| compound | system | theory | remark | result |
|---|---|---|---|---|
| adsorbate-free rutile-type SnO<sub>2</sub>(110) | ordered monolayer of the alcohol C8H18O (R-OH → RO* + H*, R = octyl, H* on a surface anion) | r2SCAN+rVV10 on rev-vdW-DF2 geometries | this kind of calculation missed its lab check; sensitive to the slab's thickness; at one density or more, protons moved, so the layer isn't quite the equation's product | most stable coverage by energy per molecule (among 2.33, 3.11 and 4.66) 2.33 molecules/nm² |
| bare RuAl(110) surface | ordered monolayer of the phosphonic acid C8H19O3P (R-PO(OH)2 → RPO3* + H2, R = octyl) | rev-vdW-DF2 | this kind of calculation missed its lab check; r2SCAN+rVV10's magnetism here may be an artefact; at one density or more, the molecules pull a cation off the surface, and may etch it | energetically most favourable coverage on a per-molecule basis, of 3.19 and 3.99 3.19 molecules/nm² |
| clean Al(111) | ordered monolayer of the phosphonic acid C10H6F17O3P (R-PO(OH)2 → RPO3H* + ½ H2, R = 1H,1H,2H,2H-perfluorodecyl) | rev-vdW-DF2 | this kind of calculation missed its lab check | most stable coverage by energy per molecule (among 2.42, 2.9 and 3.63) 2.90 molecules/nm² |
| clean Cu(100) | ordered monolayer of C6H6O (R-OH → RO* + ½ H2, R = phenyl) | r2SCAN+rVV10 on rev-vdW-DF2 geometries | this kind of calculation missed its lab check | most stable coverage by energy per molecule (among 3.94, 4.51 and 5.26) 3.94 molecules/nm² |
| bare tetragonal SrTiO3(001), TiO2-ended | ordered monolayer of the carboxylic acid C7H6O2 (R-COOH → RCOO* + H*, R = phenyl, H* on a surface anion) | rev-vdW-DF2 | this kind of calculation missed its lab check | most stable coverage by energy per molecule (among 2.2, 3.3 and 4.95) 3.30 molecules/nm² |
| uncovered β-Ga<sub>2</sub>O<sub>3</sub> (010) surface | ordered monolayer of the carboxylic acid C13H26O2 (R-COOH → RCOO* + H*, R = dodecyl, H* on a surface anion) | r2SCAN+rVV10 on rev-vdW-DF2 geometries | this kind of calculation missed its lab check | most stable coverage by energy per molecule (among 1.46, 2.91 and 4.37) 1.46 molecules/nm² |
| pristine (-111) facet of monoclinic-phase ZrO<sub>2</sub> | ordered monolayer of the thiol C6H5F9S (R-SH → RS* + H*, R = 1H,1H,2H,2H-perfluorohexyl, H* on a surface anion) | rev-vdW-DF2 | this kind of calculation missed its lab check; at one density or more, protons moved, so the layer isn't quite the equation's product | energetically most favourable coverage on a per-molecule basis, of 2.25 and 3.38 2.25 molecules/nm² |
| bare Ir(111) | ordered monolayer of the phosphonic acid C18H39O3P (R-PO(OH)2 → RPO3H* + ½ H2, R = octadecyl) | rev-vdW-DF2 | this kind of calculation missed its lab check; at one density or more, a proton has passed between the heads, so the equation gives their average form | most stable coverage by energy per molecule (among 3.93, 4.49 and 5.24) 3.93 molecules/nm² |
| clean Re(0001) | ordered monolayer of the carboxylic acid C7H6O2 (R-COOH → RCOO* + ½ H2, R = phenyl) | rev-vdW-DF2 | this kind of calculation missed its lab check; at one density or more, a ring has leant over, and binds through its carbons | most stable coverage by energy per molecule (among 3.81, 4.36 and 5.08) 3.81 molecules/nm² |
| bare WC(0001), ending in W | ordered monolayer of the phosphonic acid C10H6F17O3P (R-PO(OH)2 → RPO3H* + ½ H2, R = 1H,1H,2H,2H-perfluorodecyl) | optB88-vdW on rev-vdW-DF2 geometries | this kind of calculation missed its lab check | most stable coverage by energy per molecule (among 2.28, 2.73 and 3.42) 3.42 molecules/nm² |
| clean Au(111) | ordered monolayer of the amine C12H27N (R-NH2 → RNH2*, R = dodecyl) | rev-vdW-DF2 | this kind of calculation missed its lab check; without the herringbone reconstruction; at one density or more, not every molecule is bonded to the surface | most stable coverage by energy per molecule (among 3.92, 4.58 and 5.49) 5.49 molecules/nm² |
| clean Pt(111) | ordered monolayer of the phosphonic acid C10H6F17O3P (R-PO(OH)2 → RPO3H* + ½ H2, R = 1H,1H,2H,2H-perfluorodecyl) | r2SCAN+rVV10 on rev-vdW-DF2 geometries | this kind of calculation missed its lab check | most stable coverage by energy per molecule (among 2.5, 3 and 3.75) 3.00 molecules/nm² |